{"formula": "tetragonal (P42/nmc) HfO2 co-doped with Y on 12.5% and Ce on 6.25% of the cation sites, with compensating vacancies on 3.12% of the O sites", "case": "zero external stress, random alloy modelled by one Hf26Y4Ce2O62 SQS", "xc": "r²SCAN+rVV10", "remark": "the tetragonal cell is distorted, and is tetragonal only on average", "volume per cation site [Å³]": 33.89}
{"formula": "a-In-Zn-O (cation ratio In:Zn = 1:5)", "case": "Zn atom (neighbours O at 1.88, 1.93 and 1.95 Å; H at 1.74 Å; nearest metal Zn at 2.92 Å; 1.74 Å from the defect) at interstitial H (charge 0; as H on metal; nearest metals Zn at 1.7 Å, Zn at 1.7 Å, Zn at 2.4 Å, Zn at 2.5 Å and Zn at 2.9 Å)", "xc": "r²SCAN", "remark": "a learned potential made the glass; the structure isn't a minimum in HSE06; this form is never the stable one in HSE06", "net s spin on the atom (in its PAW sphere) [electrons]": -0.007, "net p spin on the atom (in its PAW sphere) [electrons]": 0.014, "net d spin on the atom (in its PAW sphere) [electrons]": 0.047}
{"formula": "tungsten", "sg": "Im-3m", "case": "interstitial S at the 1/2⟨111⟩ screw dislocation, b = 1/2⟨111⟩, ξ ∥ ⟨111⟩, defect repeated periodically every 8.2 Å along the line", "xc": "GGA-PBEsol", "distance from S to its nearest atom (at the core) [Å]": 2.26, "Löwdin charge of S (at the core) [e]": 0.35, "distance of its best site from the core's centre [Å]": 1.4, "excess Voronoi volume of its best site in the clean core [%]": 2.8}
{"formula": "a-Si3N4 with an areal density of 4.3 per nm² for NH2 and 4.3 per nm² for NH", "case": "reaction N-H* + Ru(EtCp)2 → N-Ru(EtCp)* + EtCpH (Ru(EtCp)2 = bis(ethylcyclopentadienyl)ruthenium) at a full inhibitor layer of pivalic acid (bound by tBuCOOH + NH2* → C5H9O2* + NH3; 3.4 per nm²), less one molecule per cell,, 1.16 nm² supercell, gas pressure 10 Pa", "xc": "transition-state theory on HSE06-D3(BJ)//r²SCAN+rVV10", "remark": "not checked against measurements; a higher saddle may lie on the way; its edge-sharing tetrahedra may be unusually reactive; one patch of a glass that a learned potential made; the slab has a lower form; with estimated vibrations", "Arrhenius activation energy of the reaction from the adsorbed state (250 °C) [eV]": 4.29, "log10 of the rate constant of the reaction from the adsorbed state in s⁻¹ (250 °C)": -28.4, "log10 of the reverse rate constant in s⁻¹ (250 °C)": 7.9, "log10 of the reaction probability per collision (250 °C)": -39.5}
{"formula": "the intermediate in the aqueous oxidation of the Si-H bond of SiH2(GeH3)-H (a cluster model of SiGe) by HO2⁻", "case": "3 further explicit waters, etchant at 1 mol/L, multistep oxidation; at this point: adduct", "xc": "B3LYP-D4/C-PCM", "Si-H distance (bond to the leaving group) [Å]": 1.496, "Si-O distance (new bond) [Å]": 1.857, "angle between the new bond and the bond to the leaving group [degrees]": 84}
{"formula": "polar orthorhombic (Pca21) Hf0.5Zr0.5O2 with Ge on 3.12% of the cation sites and uncompensated vacancies on 1.56% of the O sites", "case": "stress-free, one quasi-random Zr16Hf15GeO63 cell", "xc": "LDA", "remark": "not checked against measurements", "Hill bulk modulus [GPa]": 215, "Hill shear modulus [GPa]": 108}
{"formula": "Si(100) 2×1 with both atoms of every dimer bearing one H", "case": "etch step (*Ge)(*Si)(*SiH)SiF + HF(g) → (*Si)(*SiH)SiF2 + *GeH (HF breaking the Si-Ge back bond; Ge in place of one of the site's Si neighbours), 1.18 nm² surface cell", "xc": "ωB97M-V//r²SCAN+rVV10 with a CCSD(T) cluster correction", "remark": "r2SCAN+rVV10 missed its lab check on barriers", "activation barrier (from the adsorbed state) [eV]": 1.79, "transition-state energy (relative to the separated reactants) [eV]": 1.46, "reverse barrier [eV]": 2.07}
{"formula": "tetragonal (P42/nmc) Hf0.5Zr0.5O2 with Gd on 6.25% of the cation sites, Sc on 6.25% of the cation sites and compensating vacancies on 3.12% of the O sites", "case": "stress-free, one quasi-random Hf14Zr14Gd2Sc2O62 cell", "xc": "r²SCAN+rVV10", "remark": "the tetragonal cell is distorted, and is tetragonal only on average", "mean Born effective charge of Gd [e]": 4.02, "mean Born effective charge of Hf [e]": 5.22, "mean Born effective charge of Zr [e]": 5.35, "mean Born effective charge of Sc [e]": 3.95, "mean Born effective charge of O [e]": -2.64}
{"formula": "ZrO2:Ga,Nb (12.5 and 12.5 cat%, respectively) in the monoclinic P21/c phase", "case": "zero external stress, random alloy modelled by one Zr24Ga4Nb4O64 SQS", "xc": "r²SCAN", "remark": "not checked against measurements", "mean optical permittivity": 4.96}
{"formula": "a shorted capacitor of wurtzite Al0.75Sc0.25N (0001) between Cu(111) electrodes", "case": "8 cation planes thick, ordered alloy with zigzag chains of the rarer cation, fcc Cu strained to fit the film, abrupt single-domain model", "xc": "LDA on r²SCAN+rVV10 geometries", "remark": "not checked against measurements", "out-of-plane electric field in the film (negative if it opposes the polarization) [MV/cm]": 0.1}
{"formula": "low-density non-crystalline InGaZnO4 (mass density 5.24 g/cm³)", "case": "In atom (neighbours O at 2.10, 2.14, 2.18, 2.20, 2.22 and 2.28 Å; nearest metal Ga at 2.86 Å; 4.01 Å from the defect) at an O vacancy (charge +1; the missing O was bonded to 2 In and 1 Ga; nearest metals In at 2.4 Å, In at 2.5 Å, Ga at 3.1 Å, Ga at 3.1 Å and In at 3.5 Å)", "xc": "HSE06 on r²SCAN geometries", "remark": "a learned potential made the glass; this form is never the stable one in HSE06", "net s spin on the atom (in its PAW sphere) [electrons]": 0.005, "net p spin on the atom (in its PAW sphere) [electrons]": 0.003, "net d spin on the atom (in its PAW sphere) [electrons]": 0.001}
{"formula": "gas-phase dissociative ionization e⁻ + Si(OMe)3(OPh) → Si(OMe)3⁺ + OPh + 2 e⁻", "xc": "ωB97M-V//ωB97X-D3(BJ)", "remark": "not checked against measurements", "thermochemical threshold energy at 0 K [eV]": 10.59}
{"formula": "the gas-phase reaction PMe2(NEt2) → PMe2 + NEt2", "xc": "ωB97M-V//PBE0-D3(BJ)", "remark": "not checked against measurements", "bond dissociation enthalpy at 298 K [kJ/mol]": 290.3, "Gibbs energy of reaction at 298 K and 1 bar [kJ/mol]": 233, "Gibbs energy of reaction at 500 K and 1 bar [kJ/mol]": 194, "Gibbs energy of reaction at 700 K and 1 bar [kJ/mol]": 155}
{"formula": "ZrO2(-111) (monoclinic phase, bare surface)", "case": "reaction Zr(tfac)2* + Htfac(g) → Zr(tfac)3* + H* (on O) (tfac = trifluoroacetylacetonate) at a top Zr atom (originally bonded to 6 O), 1.33 nm² surface cell", "xc": "RPBE//r²SCAN+rVV10", "remark": "not checked against measurements; a state may be metastable; crowded by its periodic images; the last uptake includes an O atom's return to its site", "reaction energy of the ligand's uptake [eV]": 1.99}
{"formula": "dissociation of adsorbed CH3C(O)NCH2 into adsorbed CH3C(O)NCH and H on Cu(111)", "xc": "rev-vdW-DF2", "remark": "not checked against measurements", "reaction energy (each species adsorbed separately) [eV]": 0.77}
{"formula": "Ru(cymene)(chd) adsorbed on Ru(0001)", "case": "chd: 1,3-cyclohexadiene, cymene: p-cymene", "xc": "optB88-vdW//rev-vdW-DF2", "remark": "the same calculation in rev-vdW-DF2 missed its lab check on binding energies", "harmonic free energy of adsorption at 10 Pa (200 °C) [eV]": -0.41, "harmonic free energy of adsorption at 10 Pa (300 °C) [eV]": -0.11, "harmonic free energy of adsorption at 10 Pa (400 °C) [eV]": 0.18}